Computed values

| formula | functional | remark | result |
|---|---|---|---|
| isolated Sn adatom at the A-type step (square microfacet) of Os(0001) | r2SCAN+rVV10 | this method missed its lab check on barriers | migration barrier on the upper terrace, by hopping 0.124 eV; Ea for hopping along the step foot 0.629 eV; step-descent barrier by hopping, from the upper step edge 0.065 eV; Ehrlich-Schwoebel (ES) barrier, hopping mechanism, as descent saddle minus terrace saddle 0.093 eV |
| a single Mn adatom at an A step (with a square microfacet) of Pd(111) | DFT-PBEsol | the same calculation in r2SCAN+rVV10 missed its lab check on barriers | migration barrier on the upper terrace, by hopping 0.101 eV; Ea for hopping along the step foot 0.464 eV; step-descent barrier by hopping, from the upper step edge 0.584 eV; Ehrlich-Schwoebel (ES) barrier, hopping mechanism, as descent saddle minus terrace saddle 0.577 eV; downhill exchange barrier at the step, from the upper edge 0.301 eV; step-edge (Ehrlich–Schwoebel) barrier for interlayer exchange, descent saddle minus terrace saddle 0.294 eV |
| lone aluminum adatom at an A step on Al(111) whose edge has titanium in every second site | RPBE | the same calculation in r2SCAN+rVV10 missed its lab check on barriers; probably depends on the cell's size; the slab's magnetism may be an artefact; the added element's arrangement is assumed | migration barrier on the upper terrace, by hopping 0.296 eV; step-descent barrier by hopping, from the upper step edge 0.468 eV |
| single Sb adatom at a close-packed step of fcc Co(100) | RPBE | the same calculation in r2SCAN+rVV10 missed its lab check on barriers | migration barrier on the upper terrace, by hopping 0.582 eV; Ea for hopping along the step foot 0.304 eV; step-descent barrier by hopping, from the upper step edge 0.909 eV; Ehrlich-Schwoebel (ES) barrier, hopping mechanism, as descent saddle minus terrace saddle 0.325 eV; downhill exchange barrier at the step, from the upper edge 0.916 eV; step-edge (Ehrlich–Schwoebel) barrier for interlayer exchange, descent saddle minus terrace saddle 0.333 eV |